Simulation summary

bare Pt(111), reaction C2H3O2* + H2O → AcOH + OH* at a full inhibitor layer of acetic acid (bound by AcOH → C2H3O2* + ½ H2; 7.2 per nm²), 1.67 nm² cell by r2SCAN+rVV10 (remark: this method missed its lab check on layers' densities and losses; a higher saddle may lie on the way) -> E$_{TS}$ − E(separated reactants) 0.14 eV
a-SiO$_{2}$ (4.1 OH/nm²), dicarbonyl(methylcyclopentadienyl)(nitrosyl)molybdenum adsorbed on a full inhibitor layer of bis(dimethylamino)dimethylsilane (bound by SiMe2(NMe2)2 + H* → SiC4H12N* + C2H7N; 2.1 per nm²), less one molecule per cell,, surface cell area 1.45 nm² by transition-state theory on rev-vdW-DF2//r2SCAN+rVV10 (remark: not checked against measurements; one patch of a glass that a learned potential made; the reference layer relaxed to a lower form; the slab has a lower form; with estimated vibrations) -> Arrhenius E$_{a}$ for molecular desorption at 250 °C 0.54 eV, log10 of the rate coefficient for molecular desorption in s⁻¹ at 150 °C 11.4, log10 of the rate coefficient for molecular desorption in s⁻¹ at 250 °C 12.7
hydroxylated m-HfO$_{2}$($\bar{1}$11) (2.3 terminal OH/nm², 2.3 bridging OH/nm²), HfCl4 adsorbed on a full inhibitor layer of butanethiol (bound by BuSH + OH* → C4H9S* + H2O; 3.8 per nm²), 1.31 nm² periodic slab, gas held at 10 Pa by transition-state theory on ωB97M-V//r2SCAN+rVV10 (remark: not checked against measurements; it binds more strongly between the inhibitors; rates may be too high at low temperature; with estimated vibrations) -> log10 of the fractional coverage of physisorbed or chemisorbed intact molecules in equilibrium with the gas at 250 °C, not counting reactions -3.1
distorted bare cubic TaN(100) surface, reaction Hf(NMe2)4 → C8H23HfN4* + H* (by C-H scission, on the surface's metal atoms; Hf(NMe2)4 = tetrakis(dimethylamido)hafnium), surface cell area 1.54 nm² by optB88-vdW//r2SCAN+rVV10 (remark: r2SCAN+rVV10 missed its lab check on barriers; a structure isn't fully relaxed; includes a rearrangement of the surface; its electronic state is in doubt; the ideal slab's distortion is peculiar to this cell) -> barrier height measured from the adsorbed state 0.79 eV
clean TiN(100) surface, Mo(CO)6 adsorbed on a full inhibitor layer of octylphosphonic acid (bound by OctPO3H2 → PC8H18O3* + ½ H2; 5.0 per nm²), surface cell area 1.78 nm² by transition-state theory on r2SCAN+rVV10 (remark: not checked against measurements; with estimated vibrations) -> Arrhenius E$_{a}$ for molecular desorption at 250 °C 0.44 eV, log₁₀ of the Arrhenius prefactor for desorption of the intact molecule, in s⁻¹, at 250 °C 16.4, log10 of the rate coefficient for molecular desorption in s⁻¹ at 150 °C 11.2, log10 of the rate coefficient for molecular desorption in s⁻¹ at 250 °C 12.2, log10 of the rate coefficient for molecular desorption in s⁻¹ at 350 °C 12.9
clean (0001) facet of Ru, reaction Ir(acac)3 → Ir(acac)2* + acac* (Ir(acac)3 = tris(acetylacetonato)iridium), surface cell area 1.57 nm² by rev-vdW-DF2//r2SCAN+rVV10 (remark: not checked against measurements) -> energy change from isolated reactants to adsorbed products, surface annealed -3.42 eV
Si$_{0.5}$Ge$_{0.5}$(100)-(2×1) with the dangling bond of each dimer atom saturated by one H, reaction Ge-H* + MoO2Cl2 → Ge-(MoO2Cl2·H)*, surface cell area 1.22 nm² by HSE06-D3(BJ)//r2SCAN+rVV10 (remark: not checked against measurements; one random arrangement of the alloy) -> reaction energy with the products still adsorbed, referenced to the separated reactants -0.40 eV
amorphous MoO3 with 4.1 OH per nm² (a model of molybdenum's native oxide), MoCl5 adsorbed on a full inhibitor layer of butylphosphonic acid (bound by BuPO3H2 + OH* → PC4H10O3* + H2O; 3.4 per nm²), 1.46 nm² cell, gas at 10 Pa by transition-state theory on optB88-vdW//r2SCAN+rVV10 (remark: not checked against measurements; one patch of a glass that a learned potential made; with estimated vibrations) -> log10 of the fractional coverage of physisorbed or chemisorbed intact molecules in equilibrium with the gas at 400 °C, not counting reactions -4.8
clean (110) facet of Mo, reaction Mo(CO)6 → Mo(CO)5* + CO* at a full inhibitor layer of butanethiol (bound by BuSH → C4H9S* + ½ H2; 5.9 per nm²), 1.54 nm² periodic slab, gas held at 10 Pa by transition-state theory on r2SCAN+rVV10 (remark: not checked against measurements; a higher saddle may lie on the way; from a constrained structure, not a true saddle; other bonds change too; the inhibitors move aside, over an unknown barrier; the top is only an upper limit; the top may be a constrained point on the way into the layer; with estimated vibrations) -> log10 of the reverse rate constant in s⁻¹ at 250 °C -9.8
amorphous Si3N4 with 4.3 NH2 and 4.3 NH per nm², carrying the product of CoCp(CO)2 → Co(C5H5)(CO)* + CO, H2 adsorbed, 1.16 nm² cell by rev-vdW-DF2//r2SCAN+rVV10 (remark: not checked against measurements; one patch of a glass that a learned potential made; the precursor's own reaction is doubtful; the slab has a lower form) -> adsorption energy of the intact molecule, negative when bound -0.10 eV
Si(100)-(2×1), with one H on each dimer atom, carrying the product of Si-H* + MoO2Cl2 → Si-MoO2Cl* + HCl (with one of its O inserted into a bond of the surface), reaction MoOCl(μ-O)* + H2 → MoHO(μ-O)* + HCl, 1.18 nm² cell, gas at 10 Pa by transition-state theory on rev-vdW-DF2//r2SCAN+rVV10 (remark: not checked against measurements; a barrierless path may exist; a lower path may exist; a spin crossing wasn't calculated; the precursor's own reaction is doubtful) -> Arrhenius activation energy of the surface reaction starting from the adsorbed state at 250 °C 1.36 eV, log k (base 10, k in s⁻¹) for the surface reaction from the adsorbed state at 250 °C 0.5, log10 of the reverse rate constant in s⁻¹ at 250 °C 11.2
hydroxylated monoclinic ZrO$_{2}$ ($\bar{1}$11) surface with a bridging OH density of 4.5 nm⁻², reaction [C4H9S]* + Zr(NMe2)4 → NMe2* + [C4H9S]Zr(NMe2)3 (Zr(NMe2)4 = tetrakis(dimethylamido)zirconium) at a full inhibitor layer of butanethiol (bound by BuSH + OH* → C4H9S* + H2O; 3.0 per nm²), 1.33 nm² periodic slab, gas held at 10 Pa by transition-state theory on HSE06-D3(BJ)//r2SCAN+rVV10 (remark: not checked against measurements; no saddle was found; the adsorbed product is only the whole precursor, with a bridging ligand; the products lie above the transition state; with estimated vibrations) -> log10(r$_{net}$ / s⁻¹) per site at 150 °C, competing reactions neglected -6.5, log10(r$_{net}$ / s⁻¹) per site at 250 °C, competing reactions neglected -4.5, log10(r$_{net}$ / s⁻¹) per site at 350 °C, competing reactions neglected -3.2